Zn2ZrGe [#123] by r²SCAN => net magnetic moment 0.0 μB/atom
wurtzite GaN [#186], substitutional C impurity at the N site by the study of a defect (r2SCAN, against HSE06's band edges) => defect's formation energy in mid-gap, under the growth that favours it 1.97 eV
NaInSn2 [P212121] by r²SCAN => net magnetic moment 0.0 μB/atom
Sr2WO5 [Pnma], (100) surface by r²SCAN => surface energy 0.7 J/m2
Ir7Nb5(012) slab [#25] by r²SCAN => surface energy 2.6 J/m2
eta6-Sn4Cu5(10-1) slab by r²SCAN => work function 4.4 eV
Pd3P(011) slab [#62] by r²SCAN => surface energy 1.3 J/m2
CuY3O [#63] by GGA-PBEsol => volume 20 Å³/atom
Sc16GaGe7Se32 [P-43m] by HSEsol => theoretical band gap 0.0 eV
MgAu2In2 [Pmmn], (012) surface by r²SCAN => surface energy 0.8 J/m2
Hf2Se3 [Cc] by r2SCAN+rVV10 => elongation of the equilibrium shape 1.1, flatness of the equilibrium shape 1.03, share of the equilibrium shape on its main form of face 20 %, mean surface energy of the equilibrium shape 0.915 J/m², formation energy of a 5 nm particle -1.300 eV per atom, sphericity of the equilibrium shape 0.94
NaTaWO6 [Imma] by HSE => theoretical band gap 4.3 eV